First-principles data

We ran r2SCAN+rVV10 on Ce2Sm2C2I2Br3 in C2/m and found that its plasma frequency is 1.69 eV, its rms Fermi velocity is 4.08 ×10⁵ m/s, its resistivity times mean free path is 73.8 ×10⁻¹⁶ Ω m², its lowest plasma frequency is 0.50 eV, its highest plasma frequency is 2.76 eV and its resistivity times mean free path along best axis is 28.2 ×10⁻¹⁶ Ω m².

We ran DFT (r2SCAN) on orthorhombic Sc3Cu in #63 and found that its plasma frequency is 2.33 eV, its rms Fermi velocity is 2.24 ×10⁵ m/s, its resistivity times mean free path is 22.4 ×10⁻¹⁶ Ω m², its lowest plasma frequency is 1.79 eV, its highest plasma frequency is 2.93 eV and its resistivity times mean free path along best axis is 15.1 ×10⁻¹⁶ Ω m².

We ran DFT (r2SCAN) on orthorhombic VPt in #51 and found that its plasma frequency is 3.04 eV, its rms Fermi velocity is 2.85 ×10⁵ m/s, its resistivity times mean free path is 17.6 ×10⁻¹⁶ Ω m², its lowest plasma frequency is 2.25 eV, its highest plasma frequency is 3.69 eV and its resistivity times mean free path along best axis is 13.7 ×10⁻¹⁶ Ω m².

We ran r2SCAN+rVV10 on monoclinic Na2AuSb2 in #12 and found that its plasma frequency is 3.09 eV, its rms Fermi velocity is 5.66 ×10⁵ m/s, its resistivity times mean free path is 30.1 ×10⁻¹⁶ Ω m², its lowest plasma frequency is 2.29 eV, its highest plasma frequency is 3.70 eV and its resistivity times mean free path along best axis is 21.6 ×10⁻¹⁶ Ω m².

When ScZrRuZn in F-43m is calculated with DFT (r2SCAN), the plasma frequency is 4.04 eV, the rms Fermi velocity is 4.01 ×10⁵ m/s and the resistivity times mean free path is 12.4 ×10⁻¹⁶ Ω m².

We ran DFT (r2SCAN) on tetragonal Ti2IrPdCu2In2 in #115 and found that its plasma frequency is 3.01 eV, its rms Fermi velocity is 3.10 ×10⁵ m/s, its resistivity times mean free path is 17.4 ×10⁻¹⁶ Ω m², its lowest plasma frequency is 2.97 eV, its highest plasma frequency is 3.03 eV and its resistivity times mean free path along best axis is 17.2 ×10⁻¹⁶ Ω m².

We ran DFT (r2SCAN) on Sc4Pd2CuGa in R-3m and found that its plasma frequency is 4.43 eV, its rms Fermi velocity is 4.82 ×10⁵ m/s, its resistivity times mean free path is 12.6 ×10⁻¹⁶ Ω m², its lowest plasma frequency is 4.35 eV, its highest plasma frequency is 4.47 eV and its resistivity times mean free path along best axis is 12.5 ×10⁻¹⁶ Ω m².

We ran DFT (r2SCAN) on orthorhombic Ca2ScO3 in #71 and found that its plasma frequency is 4.19 eV, its rms Fermi velocity is 5.51 ×10⁵ m/s, its resistivity times mean free path is 15.8 ×10⁻¹⁶ Ω m², its lowest plasma frequency is 3.79 eV, its highest plasma frequency is 4.40 eV and its resistivity times mean free path along best axis is 14.8 ×10⁻¹⁶ Ω m².

We ran DFT (r2SCAN) on Pt3CuZn6 in P21/m and found that its plasma frequency is 5.78 eV, its rms Fermi velocity is 8.07 ×10⁵ m/s, its resistivity times mean free path is 12.5 ×10⁻¹⁶ Ω m², its lowest plasma frequency is 4.35 eV, its highest plasma frequency is 7.42 eV and its resistivity times mean free path along best axis is 7.92 ×10⁻¹⁶ Ω m².

When CaRh2Sb2 in C2/m is calculated with DFT (r2SCAN), the plasma frequency is 3.93 eV, the rms Fermi velocity is 6.15 ×10⁵ m/s, the resistivity times mean free path is 20.5 ×10⁻¹⁶ Ω m², the lowest plasma frequency is 3.27 eV, the highest plasma frequency is 4.37 eV and the resistivity times mean free path along best axis is 17.9 ×10⁻¹⁶ Ω m².

We ran DFT (r2SCAN) on trigonal Ti3NbIn2 in #164 and found that its plasma frequency is 2.57 eV, its rms Fermi velocity is 2.55 ×10⁵ m/s, its resistivity times mean free path is 19.8 ×10⁻¹⁶ Ω m², its lowest plasma frequency is 2.49 eV, its highest plasma frequency is 2.61 eV and its resistivity times mean free path along best axis is 19.3 ×10⁻¹⁶ Ω m².

We ran DFT (r2SCAN) on monoclinic HfTa5C5 in #12 and found that its plasma frequency is 3.85 eV, its rms Fermi velocity is 4.96 ×10⁵ m/s, its resistivity times mean free path is 18.1 ×10⁻¹⁶ Ω m², its lowest plasma frequency is 3.41 eV, its highest plasma frequency is 4.13 eV and its resistivity times mean free path along best axis is 16.3 ×10⁻¹⁶ Ω m².

We ran DFT (r2SCAN) on Zr6CN2 in P-31m and found that its plasma frequency is 2.96 eV, its rms Fermi velocity is 3.33 ×10⁵ m/s, its resistivity times mean free path is 20.6 ×10⁻¹⁶ Ω m², its lowest plasma frequency is 2.92 eV, its highest plasma frequency is 3.03 eV and its resistivity times mean free path along best axis is 19.0 ×10⁻¹⁶ Ω m².

We ran r2SCAN+rVV10 on Sr2InGeTe5 in Cmc21 and found that its plasma frequency is 2.22 eV, its rms Fermi velocity is 4.45 ×10⁵ m/s, its resistivity times mean free path is 49.5 ×10⁻¹⁶ Ω m², its lowest plasma frequency is 0.47 eV, its highest plasma frequency is 3.03 eV and its resistivity times mean free path along best axis is 29.6 ×10⁻¹⁶ Ω m².

We ran DFT (r2SCAN) on tetragonal FeNiCu in #129 and found that its plasma frequency is 4.83 eV, its rms Fermi velocity is 3.58 ×10⁵ m/s, its resistivity times mean free path is 8.31 ×10⁻¹⁶ Ω m², its lowest plasma frequency is 3.10 eV, its highest plasma frequency is 5.49 eV and its resistivity times mean free path along best axis is 6.25 ×10⁻¹⁶ Ω m².

We ran DFT (r2SCAN) on RhPdZn6 in P4/mmm and found that its plasma frequency is 7.20 eV, its rms Fermi velocity is 8.86 ×10⁵ m/s, its resistivity times mean free path is 8.68 ×10⁻¹⁶ Ω m², its lowest plasma frequency is 7.07 eV, its highest plasma frequency is 7.26 eV and its resistivity times mean free path along best axis is 8.43 ×10⁻¹⁶ Ω m².